GGA-PBE predicts that Ru<sub>8</sub>SiGe<sub>3</sub> (space group No. 187) has a volume of 14.1 Å³/atom. PBE+D3(BJ) gives ScSe (space group No. 164) (biaxial ε<sub>∥</sub> = -2%, (0001) plane) a density of states within about 0.4 eV of the Fermi level of 0.457 states/eV per atom, an energy relative to the unstrained cell of 7.002 meV/atom and a mean in-plane stress, positive in tension of -2.584 GPa.